Calculated properties

r2SCAN+rVV10 predicts that PdBiCl6 (C2/m) has an absolute local spin moment on Pd including SOC of 0.46 μ_B.
r2SCAN meta-GGA predicts that ZnNiAc (P-6m2) has an electric field gradient Vzz at Ac of -12.7 ×10²¹ V/m², a quadrupole asymmetry parameter for actinium of 0.00, an electric field gradient Vzz at Ni of 3.98 ×10²¹ V/m², a quadrupole asymmetry parameter for nickel of 0.00, a size of the Ni NMR quadrupolar coupling CQ of 15.6 MHz and a max. NQR freq. (Ni) of 7.79 MHz.
r2SCAN+rVV10 shifted to the HSE06 gap predicts that C5H5AgO4 (C2/c) has a refractive index at 589 nm in a direction 51° from the a axis of 1.62, a refractive index at 589 nm at 36° to the c axis of 1.73 and a refractive index along the b axis at 589 nm of 1.75.
r2SCAN+rVV10 gives Y5CaSb6 (C2/m) an electric field gradient Vzz at Ca of 0.02 ×10²¹ V/m².